Simulation summary

Crystal, Symmetry, System, Functional, Result
Ti2InC, P63/mmc, "neutral C vacancy, 32-atom cell, from the pure elements", PET-OMAD-S (machine-learned potential), defect formation energy 3.3 eV
Cd5Hg3SSeTe6, #1, -, r²SCAN, average nearest-neighbor distance around Hg (CN = 4) 2.807 Å
TiMoW2Fe8, #156, -, PET-OMat-S (machine-learned potential), average volume per atom 12 Å³ per atom
AgAuAs2O6, #15, -, HSE06@PBE, computed bandgap 3.2 eV